DFT (r2SCAN) gives Cd2HgSeTe2 (P3m1) a volume of 33 Å³/atom.
hybrid DFT (HSE06) predicts that monoclinic ordered Mg0.25Zn0.75S (C2/m, No. 12) (constrained to the MgCd3S4 lattice) has a lowest optical phonon at the zone centre (negative if imaginary) of -99.93 cm⁻¹.
DFT-LDA predicts that monoclinic Sc3Bi2Se (C2/m, No. 12) has a volume of 23 Å³/atom.
LAK predicts that tetragonal AgHgSbO4 (I-4, No. 82) has a density of states within about 0.2 eV of the Fermi level of 0.101 states/eV per atom.
PET-OMAD-S (machine-learned potential) predicts that tetragonal K2CdSiSe4 (I-42m, No. 121) (constrained to the Ag2CdSiSe4 lattice) (remark: without LO-TO splitting) has a highest zone-center phonon of 481 cm-1.
DFT (r2SCAN) predicts that SnGeTe2 (P4/mmm) has a highest zone-centre vibration of the computed cell of 100.2 cm⁻¹.
optB88-vdW predicts that Sb6S3Se2Te4 (Cm) (remark: doubtful: the gap is so narrow that the bands may be inverted) has an electron effective mass of 0.12 m_e.
DFT (PBEsol) gives tetragonal AgGaS2 (biaxially strained by -4.5% in the (001) plane) a computed smallest direct gap of 0.973 eV. Measurements on unstrained AgGaS2 (chalcopyrite, I-42d) find a band gap of 2.7 eV (298 K).